- PdTe2 (P-3m1): WC (remark: doubtful) Fermi velocity averaged over the Fermi surface 6.140 10⁵ m/s
- Mo2Nb (P-3m1): GGA-PBE (remark: doubtful) Fermi velocity averaged over the Fermi surface 7.353 10⁵ m/s
- ZrCl (R-3m): optB88-vdW Fermi velocity averaged over the Fermi surface 2.251 10⁵ m/s
- TiS2 (P-3m1): LDA (VWN) Fermi velocity averaged over the Fermi surface 3.568 10⁵ m/s
- BiIn (P4/nmm): revPBE Fermi velocity averaged over the Fermi surface 6.728 10⁵ m/s
- hcp Co (P63/mmc): GGA-PBE (remark: doubtful) Fermi velocity averaged over the Fermi surface 3.467 10⁵ m/s
- Mn2SSe (P3m1): vdW-DF2 (remark: not the ground state) Fermi velocity averaged over the Fermi surface 1.623 10⁵ m/s, maximum local spin moment 4.635 μ_B
- EuZn3 (Fm-3m): GGA-PBEsol Fermi velocity averaged over the Fermi surface 2.562 10⁵ m/s, maximum local spin moment 6.444 μ_B